| crystal | symmetry | functional | remark | net magnetization [μB/atom] |
|---|---|---|---|---|
| LaAg$_3$Sb$_2$ | P$\bar{6}$m2, no. 187 | r2SCAN+rVV10 | - | 0.00 |
| CuHfF$_2$ | P$\bar{4}$, no. 81 | r2SCAN meta-GGA | the magnetic order is undecided | 0.02 |
| Sn$_2$TaO$_6$ | P2/c, no. 13 | r2SCAN+rVV10 | - | 0.00 |
| CrMoO$_3$ | P$\bar{3}$, no. 147 | r2SCAN+U | - | 0.00 |
| FeSnSe$_3$ | C222, no. 21 | HSE06+D3 | - | 0.00 |
| AuTaWTe5 | P2/m | r2SCAN+rVV10 | - | 0.00 |
| BaCu3SbO5 | C2/m | r2SCAN meta-GGA | - | 0.00 |
| HfRu$_2$Te$_6$ | Pm, no. 6 | r2SCAN+rVV10 | - | 0.00 |
| TiSbO$_2$(CO$_3$) | Cmcm, no. 63 | r2SCAN+U+rVV10 | - | 0.00 |
| Li$_4$Ba$_4$TiB$_{30}$ | P4/m, no. 83 | r2SCAN meta-GGA | - | 0.00 |
| VSCl | F$\bar{4}$3m, no. 216 | r2SCAN+rVV10 | the magnetic order is undecided | 0.00 |
| Ga2WN4 | P21 | r2SCAN+rVV10 | - | 0.00 |
| HfSn$_3$O$_5$ | Pca2$_1$, no. 29 | r2SCAN+rVV10 | - | 0.00 |
| PbCd$_3$O$_2$(OH)$_4$F$_2$ | P2/m, no. 10 | r2SCAN+rVV10 | - | 0.00 |
| CrCoAl$_2$ | P4/mmm, no. 123 | r2SCAN meta-GGA | the magnetic order is undecided | 0.00 |
| TiReO4 | I41md | r2SCAN meta-GGA | - | 0.00 |
| Nb$_4$Fe$_5$Ge$_3$ | Amm2, no. 38 | r2SCAN meta-GGA | the magnetic order is undecided | 0.19 |
| Ni$_2$S$_3$ | Pmn2$_1$, no. 31 | r2SCAN+rVV10 | - | 0.00 |
| MgTi14O25 | P1 | r2SCAN+U | the magnetic order is undecided | 0.00 |
| Co$_2$Be | I4/mmm, no. 139 | r2SCAN meta-GGA | - | 0.92 |
| GaRhWO$_6$ | P4$_2$nm, no. 102 | r2SCANh | - | 0.00 |
| TaFeAl2 | P1 | r2SCAN meta-GGA | - | 0.23 |
| Li7P3S11 | P-1 | r2SCANh | - | 0.00 |
| Li$_2$Sr$_2$O$_3$ | I4/mmm, no. 139 | r2SCAN meta-GGA | - | 0.00 |
| Hf2Zr2Mn6InGa | P2 | r2SCAN meta-GGA | - | 0.00 |
| CaZnSn$_2$ | Cmc2$_1$, no. 36 | r2SCAN meta-GGA | - | 0.00 |
| Mn$_2$IrGe | P4/mmm, no. 123 | r2SCAN meta-GGA | - | 0.00 |
| FrFe$_2$Cl$_7$ | R$\bar{3}$m, no. 166 | r2SCAN+U | the magnetic order is undecided | 0.00 |
| YIrTe | F$\bar{4}$3m, no. 216 | r2SCAN+rVV10 | - | 0.00 |
| Mo$_2$O$_5$ | Pnna, no. 52 | r2SCAN+U | - | 0.00 |
| Ba$_2$Sc$_2$Te$_5$ | Immm, no. 71 | r2SCAN meta-GGA | - | 0.00 |
| Zn4PF5 | P31m | r2SCAN+rVV10 | - | 0.00 |